{"formula": "non-crystalline MgSiO₃", "case": "one Kr atom, at one cell's bottleneck, in a ring of 3 Mg, 2 Si and 5 O atoms, centred 1.49 Å from the nearest atom of the undisturbed glass, closest contact Kr to O 2.55 Å, at the transition state", "xc": "r2SCAN+rVV10", "remark": "a learned potential made the glass; bonds of the glass change; one of the path's saddles is unconfirmed, so the barrier may be too low; a lower path may be missing", "highest harmonic frequency of the guest (host atoms fixed) [cm⁻¹]": 250, "guest harm. vib. freq. (2nd highest, glass fixed) [cm⁻¹]": 170}
{"formula": "non-crystalline As₂Se₃", "case": "one CO2 molecule, saddle point at a single cell's diffusion bottleneck, whose center is 1.16 Å from the closest atom of the guest-free glass, closest contact d(O–As) = 2.84 Å", "xc": "r2SCAN+rVV10", "remark": "a learned potential made the glass", "highest harmonic frequency of the guest (host atoms fixed) [cm⁻¹]": 2380, "guest harm. vib. freq. (2nd highest, glass fixed) [cm⁻¹]": 1340, "harmonic wavenumber ν̃ of the 3rd highest guest mode in a rigid glass matrix [cm⁻¹]": 580, "4th highest harmonic frequency of the guest (host atoms fixed) [cm⁻¹]": 550, "5th highest harmonic frequency of the guest (host atoms fixed) [cm⁻¹]": 180, "6th highest harmonic frequency of the guest (host atoms fixed) [cm⁻¹]": 180}
{"formula": "non-crystalline GeSe₂", "case": "one Xe atom, at one cell's bottleneck, in a ring of 10 Ge and 10 Se atoms, centred 2.48 Å from the nearest atom of the undisturbed glass, closest contact Xe to Se 3.20 Å, at the transition state", "xc": "r2SCAN+rVV10", "remark": "a learned potential made the glass; the top is approximate, as no saddle converged", "highest harmonic frequency of the guest (host atoms fixed) [cm⁻¹]": 90, "guest harm. vib. freq. (2nd highest, glass fixed) [cm⁻¹]": 70}
{"formula": "silicon-rich hydrogenated amorphous silicon nitride (SiN:H) with 13% H (modelled as Si52N56H16)", "case": "one H2 molecule, at one cell's lowest site, centred 2.48 Å from the nearest atom of the undisturbed glass, closest contact H to H 2.20 Å, at rest", "xc": "r2SCAN+rVV10", "remark": "the glass is a bond-switching model", "highest harmonic frequency of the guest (host atoms fixed) [cm⁻¹]": 4320, "guest harm. vib. freq. (2nd highest, glass fixed) [cm⁻¹]": 350, "harmonic wavenumber ν̃ of the 3rd highest guest mode in a rigid glass matrix [cm⁻¹]": 260, "4th highest harmonic frequency of the guest (host atoms fixed) [cm⁻¹]": 220, "5th highest harmonic frequency of the guest (host atoms fixed) [cm⁻¹]": 160, "6th highest harmonic frequency of the guest (host atoms fixed) [cm⁻¹]": 120}